DFT results

formula  case  method  remark  result
MeNHNH2 adsorbed on α-cristobalite SiO2(101) with 4.9 single silanols per nm²  coverage 0.61 per nm², intact  rev-vdW-DF2//r²SCAN+rVV10  the same calculation in r2SCAN+rVV10 missed its lab check  adsorption energy (negative if bound) -0.98 eV
CoCp(CO)2 adsorbed on Si(100)-(2×1), with one F on each dimer atom  molecular adsorption, coverage 0.85 nm⁻²  r²SCAN+rVV10  not checked against measurements; at best metastable, as a reacted form is lower in r2SCAN+rVV10  adsorption energy (negative if bound) -0.62 eV
SiMe3(OEt) adsorbed on amorphous HfO2 with 6.7 OH per nm²  coverage 0.84 per nm², intact  RPBE-D3//r²SCAN+rVV10  not checked against measurements; one small patch, and a learned potential made the glass  adsorption energy (negative if bound) -1.16 eV
InMe2Cl adsorbed on hydroxylated α-Al2O3(0001), with 15.3 bridging OH per nm²  coverage 0.73 per nm², intact  rev-vdW-DF2//r²SCAN+rVV10  not checked against measurements; counts from the monomer, though the vapour can be largely dimers  adsorption energy (negative if bound) -1.45 eV
HfI4 adsorbed on β-Si3N4(0001) carrying 6.0 F atoms and 6.0 NH groups per square nanometre  molecular adsorption, coverage 0.67 nm⁻²  RPBE-D3//r²SCAN+rVV10  not checked against measurements  adsorption energy (negative if bound) -0.55 eV
1,3-butadiene adsorbed on bare Cu(111)  molecular adsorption, coverage 1.14 nm⁻²  rev-vdW-DF2  the same calculation in r2SCAN+rVV10 missed its lab check  adsorption energy (negative if bound) -0.77 eV
CH3F* on the Si-terminated hexagonal MoSi2(10-11) surface  -  optB88-vdW//rev-vdW-DF2  the same calculation in rev-vdW-DF2 missed its lab check  adsorption energy E_ads (negative = bound) -0.28 eV; formation energy taking CH4(g), HF(g) and H2(g) as reference states 0.79 eV
trisilylamine adsorbed on Ru(0001), with a full layer of H in fcc hollows  molecular adsorption, coverage 0.99 nm⁻²  r²SCAN+rVV10  not checked against measurements  adsorption energy (negative if bound) -0.58 eV
CH2NH on the (111) surface of rhodium  -  optB88-vdW//rev-vdW-DF2  the same calculation in rev-vdW-DF2 missed its lab check  adsorption energy E_ads (negative = bound) -1.65 eV; formation energy taking CH4(g), NH3(g) and H2(g) as reference states 0.70 eV